| Formula | Symmetry | Case | Functional | Remark | Result |
|---|---|---|---|---|---|
| gas-phase reaction CdBr → Cd + Br | - | - | CCSD(T)//PBE0-D3(BJ) | - | DH_298 (bond dissociation enthalpy) 133.0 kJ mol⁻¹ |
| AlEt3 adsorbed on bare θ-TaN(0001), ending in Ta | - | undissociated, 1.12 molecules/nm² | vdW-DF2 | the surface is metastable, as it has a lower form | d_min(Al_ads-Ta_surf) 2.88 Å |
| one Ir adatom on the W(110) surface biaxially compressed by 3% | - | - | r²SCAN+rVV10 | - | minimum adatom–W distance at the TS of the lowest-barrier hop 2.39 Å; height above the topmost atom of the clean surface at the saddle point of the lowest-barrier hop 1.94 Å; Bader charge in the transition state (TS) of the easiest hop -0.79 e; adatom local spin magnetic moment, magnitude, by Hirshfeld analysis at the saddle of the minimum-barrier hop 0.00 Bohr magnetons |
| indium gallium zinc oxide (InGaZnO4) | P2/m | W dopant on an In site (WIn), Ga and Zn ordered in rows, charge +3, on the In site with 6 O at 2.15 to 2.21 Å, atom: In with 7 O at 2.09 to 2.55 Å, 3.4 Å from the defect | r²SCAN ΔSCF | such values missed their lab check, which had only other elements | ΔEB(In 3d) relative to the same site in the perfect lattice 1.22 eV; ΔEB(In 3d) relative to the perfect-crystal In site average 1.20 eV; initial-state component of the indium 3d XPS chemical shift, referenced to the same crystallographic site in the defect-free host 1.29 eV; ΔEB(In 3d) due to final-state effects (vs. the same site in the pristine host) -0.07 eV |
| aqueous reaction Si(NH2)(OH)2-N(SiH3)2 + HF2⁻ (Si–N scission, SiN_x cluster model) | - | associative pathway, 3 additional explicit waters, etchant concentration 1 mol/L | ωB97M-V/C-PCM//B3LYP-D4 | this method missed its lab check | relative Gibbs energy of the pre-reactive complex (25 °C, separated reactants as zero) 23.6 kJ mol⁻¹; activation free energy from the separated reactants to the first transition state (Si–F bond formation) at 25 °C 50.2 kJ mol⁻¹; Gibbs free energy at 25 °C of adduct intermediate Int1 referenced to the infinitely separated reactants -2.2 kJ mol⁻¹; ΔG(separated reactants → transition state 2) for forming the Si–F bond at 25 °C 26.9 kJ mol⁻¹; ΔG(IM2) relative to isolated reactants (adduct, T = 25 °C) -19.7 kJ mol⁻¹; free energy of adduct intermediate IM3 with respect to the isolated reactants at 25 °C 40.8 kJ mol⁻¹ |
| the gas-phase reaction Hf(OEt)4 → HfH(OEt)3 + MeCHO | - | - | PBE0-D3(BJ)//ωB97M-V | not checked against measurements; the saddle lies below the separated products | single-step enthalpy barrier at 298 K 203.6 kJ mol⁻¹ |
| gaseous TaCl3(OMe)⁻ | - | singlet, anion of: trichloro(methoxo)tantalum | ωB97X-D3(BJ) | - | ZPVE 1.226 eV |
| β-Si3N4(0001) surface terminated with 6.0 OH nm⁻² and 6.0 NH nm⁻² | - | reaction Ru(tmm)(CO)3 → Ru(tmm)(CO)2* + CO (Ru(tmm)(CO)3 = tricarbonyl(trimethylenemethane)ruthenium), 1.50 nm² supercell | ωB97M-V//r²SCAN+rVV10 | not checked against measurements; the slab has a lower form | adsorbed-product state energy with respect to the isolated reactants 0.37 eV; overall reaction energy, separated reactants to separated products 0.61 eV; desorption energy of the gaseous by-product 0.23 eV |
| pristine (001) facet of m-HfO2 | - | O atom (bonded to Mo, and to Hf of the surface) of intact adsorbed MoO2Cl2, at a coverage of 0.95/nm² | HSE06 ΔSCF on r²SCAN+rVV10 geometries | not checked against measurements; the surface is metastable, as it has a lower form; partly dissociated, with a bond stretched by over 18%; at best metastable, as a reacted form is lower; a bond of the surface opens | O 1s core-electron binding energy shift (ΔCEBE) relative to O bound to Mo in an isolated MoO2Cl2 molecule -2.06 eV |
| gas-phase dissociative ionization e⁻ + Si(CH2SiMe3)(OMe)3 → Si(CH2SiMe3)(OMe)2⁺ + OCH3 + 2 e⁻ | - | - | B2GP-PLYP-D3(BJ)//ωB97X-D3(BJ) | not checked against measurements | thermodynamic threshold (T = 0 K) 10.72 eV |
| splitting of adsorbed CH3I into adsorbed CH3 and one iodine adatom on the silicon-terminated (10-11) plane of hexagonal MoSi2 | - | - | RPBE//rev-vdW-DF2 | - | forward barrier Ea,fwd, referenced to the adsorbed reactant 0.81 eV; transition-state energy relative to the gas-phase reactant 0.88 eV |
| bare (100) face of TiN | - | reaction [C2H5O]* + Ru(tmm)(CO)3 → [C2H5O]Ru(tmm)(CO)2* + CO (Ru(tmm)(CO)3 = tricarbonyl(trimethylenemethane)ruthenium) at a full inhibitor layer of ethanol (bound by EtOH → C2H5O* + ½ H2; 6.7 per nm²), 1.78 nm² surface unit cell, gas-phase pressure of 10 Pa | transition-state theory on rev-vdW-DF2//r²SCAN+rVV10 | not checked against measurements; from a constrained structure, not a true saddle; its electronic state is in doubt; with estimated vibrations | log10(k/s⁻¹) from the adsorbed state at 250 °C -42.2 |
| planar-constrained hexagonal h-GaN with 4.17% of the cations replaced by Zn and 4.17% by Hf | - | fully relaxed Ga44Zn2Hf2N48 supercell, one special quasi-random structure | r²SCAN+rVV10 | - | effective coordination of N atoms 3.5; mean bond length around N 1.948 Å |
| a-SiO2 (4.1 OH/nm²) | - | reaction [C2H3O2]* + Hf(NO3)4 → NO3* + [C2H3O2]Hf(NO3)3 at a full inhibitor layer of acetic acid (bound by AcOH + OH* → C2H3O2* + H2O; 3.4 per nm²), less one molecule per cell,, 1.45 nm² supercell | rev-vdW-DF2//r²SCAN+rVV10 | not checked against measurements; one patch of a glass that a learned potential made; the slab has a lower form | ΔE‡ relative to the separated reactants 0.86 eV; barrier height measured from the adsorbed state 2.07 eV; adsorbed-product state energy with respect to the isolated reactants -0.26 eV; overall reaction energy, separated reactants to separated products 0.12 eV |
| the gas-phase dissociative electron attachment e⁻ + PH2(OH) → PH2 + OH⁻ | - | - | B2GP-PLYP-D3(BJ)//ωB97X-D3(BJ) | not checked against measurements | thermodynamic threshold (T = 0 K) 1.97 eV |
| Re | P6_3/mmc | migration of the H interstitial, at the top of the highest barrier on the 3D diffusion pathway, 3 Re neighboring H | r2SCAN meta-GGA | - | shortest H-Re interatomic distance 1.72 Å; distance between the H atom and the closest Re site of the perfect lattice 1.58 Å; jump length λ of the hydrogen atom 1.68 Å |